amorphous Al₀.₆Si₀.₂₅Sc₀.₁₅O₀.₆₅N₀.₆₅ by r²SCAN+rVV10 (remark: a learned potential made the glass) => average Al Born effective charge Z* 2.73 e, average N Born effective charge Z* -2.42 e, average O Born effective charge Z* -2.10 e, average Sc Born effective charge Z* 3.48 e, average Si Born effective charge Z* 3.13 e
amorphous 64.9HfO₂-13.5Y₂O₃-11.5Al₂O₃-10.1La₂O₃ (mol%) by r²SCAN+rVV10 (remark: a learned potential made the glass) => average Al Born effective charge Z* 2.87 e, average Hf Born effective charge Z* 4.79 e, average La Born effective charge Z* 4.17 e, average O Born effective charge Z* -2.41 e, average Y Born effective charge Z* 3.86 e
amorphous Si36Al35Y29 oxide by r²SCAN+rVV10 (remark: a learned potential made the glass) => average Al Born effective charge Z* 2.76 e, average O Born effective charge Z* -1.88 e, average Si Born effective charge Z* 3.18 e, average Y Born effective charge Z* 3.62 e
amorphous Ta59Sc23Ti13La5 oxide by r²SCAN+rVV10 (remark: a learned potential made the glass) => average La Born effective charge Z* 4.56 e, average O Born effective charge Z* -2.48 e, average Sc Born effective charge Z* 4.12 e, average Ta Born effective charge Z* 5.97 e, average Ti Born effective charge Z* 4.88 e
amorphous Si₃₄Ga₂₀Te₃₀Se₁₆ by r²SCAN+rVV10 (remark: a learned potential made the glass) => average Ga Born effective charge Z* 2.04 e, average Se Born effective charge Z* -1.74 e, average Si Born effective charge Z* 0.77 e, average Te Born effective charge Z* -1.34 e
amorphous Ge50Se38Te12 by r²SCAN+rVV10 (remark: a learned potential made the glass) => average Ge Born effective charge Z* 2.13 e, average Se Born effective charge Z* -2.23 e, average Te Born effective charge Z* -1.83 e
amorphous Zn₁₄.₂₉Ga₂₈.₅₇O₅₇.₁₄ by r²SCAN+rVV10 (remark: a learned potential made the glass) => average Ga Born effective charge Z* 2.89 e, average O Born effective charge Z* -1.98 e, average Zn Born effective charge Z* 2.12 e
amorphous Si₀.₅₃Al₀.₄₇O₁.₂₄N₀.₃₅ by r²SCAN+rVV10 (remark: a learned potential made the glass) => average Al Born effective charge Z* 2.77 e, average N Born effective charge Z* -2.12 e, average O Born effective charge Z* -1.81 e, average Si Born effective charge Z* 3.19 e
amorphous 73.4SnO₂-22.2Ga₂O₃-4.4In₂O₃ (mol%) by r²SCAN+rVV10 (remark: a learned potential made the glass) => average Ga Born effective charge Z* 3.06 e, average In Born effective charge Z* 3.36 e, average O Born effective charge Z* -2.04 e, average Sn Born effective charge Z* 4.06 e
amorphous 85.2In₂O₃-14.8ZnO (mol%) by r²SCAN+rVV10 (remark: a learned potential made the glass) => average In Born effective charge Z* 3.25 e, average O Born effective charge Z* -2.16 e, average Zn Born effective charge Z* 2.14 e
amorphous Si9Se91 by r²SCAN+rVV10 (remark: a learned potential made the glass) => average Se Born effective charge Z* -0.23 e, average Si Born effective charge Z* 2.33 e
amorphous 40.8Nb₂O₅-25.4ZrO₂-33.8TeO₂ (mol%) by r²SCAN+rVV10 (remark: a learned potential made the glass) => average Nb Born effective charge Z* 6.16 e, average O Born effective charge Z* -2.45 e, average Te Born effective charge Z* 4.42 e, average Zr Born effective charge Z* 5.67 e